First-principles data

[r2SCAN meta-GGA] Pd3Sb2(010) (space group Ibam), 16.3-Å-thick slab: vacuum work function = 4.61 eV
[r2SCAN+rVV10] BaLaNO (space group R3m): V/N = 19.7 Å^3/atom
[GAM] MgTi2Ir2Co2Al (space group P-4m2), Co_Mg (q = 0), 32-site supercell: D(E) averaged from about 0.4 eV below to about 0.4 eV above E_F = 0.541 states/eV per atom, spin polarisation of the electronic states near the Fermi level = 14.82 %, total spin magnetic moment of the cell = 7.913 μ_B, max. atomic spin moment m_s = 2.000 μ_B
[HISS] Sc3Pt7Si4 (space group P-1), Nb_Sc (16-fold site), 1 of 6 replaced: D(E) averaged from about 0.4 eV below to about 0.4 eV above E_F = 0.332 states/eV per atom
[HSE06 hybrid DFT] CuHfNS (space group R-3m), I substituting for S, 1 in 8: calculated largest energy gap near the Fermi level = 1.301 eV, calculated gap between the highest occupied and lowest unoccupied levels = 0.000 eV
[TM] ScAuAgGa (space group F-43m), (110) surface, 4.6 Å film: calculated bandgap = 0.00 eV
[DFT (PBEsol)] HfCrAs (space group P31m), Fe_Cr, 1 of 9 replaced: ΔE_sub = -0.37 eV
[r2SCAN meta-GGA] MgHfZrPd (space group P4mm): D(E) averaged from about 0.2 eV below to about 0.2 eV above E_F = 0.524 states/eV per atom, average Fermi velocity = 4.841 10⁵ m/s
[r2SCAN meta-GGA] Zn2Ga2Al3 (space group C2/m): D(E) averaged from about 0.2 eV below to about 0.2 eV above E_F = 0.351 states/eV per atom
[r2SCAN meta-GGA] MoRuNi (space group P21/m): calculated bandgap = 0.00 eV
[r2SCAN meta-GGA] chalcostibite CuSbS2 (space group Pnma), Si substituting for S (3-fold site), 1 in 16: a = 6.116 Å, b-axis lattice constant = 3.753 Å, c-axis length = 14.60 Å, ⟨d_NN⟩ (dopant site, 3-fold coordination) = 2.433 Å, ΔV/V (per-atom volumes) = -0.283 %
[DFT (PBEsol)] AgCuSn(100) (space group I4/mmm), 6.2-Å-thick slab: ⟨d_NN⟩ = 2.636 Å, slab thickness d between the centres of the outermost atoms = 4.136 Å, separation of the closest pair of atoms = 2.604 Å
[HSEsol] RhAsS(110) (space group P213), 8.1-Å-thick slab: ionization potential (IP) = 4.74 eV
[DFT (PBEsol)] ordered AgGaS0.5Se1.5(100) (space group C2), 10.9-Å-thick slab: calculated minimum direct energy gap = 1.369 eV
[HISS] HfMoO4(110) (space group I41/amd), 5.3-Å-thick slab: calculated bandgap = 3.50 eV
[HSE06 hybrid DFT] RuCu2Al3 (space group P4/mmm), neutral C interstitial, 24-atom cell, from the pure elements (remark: doubtful: it includes the strain energy of another functional's geometry): E_form = 3.23 eV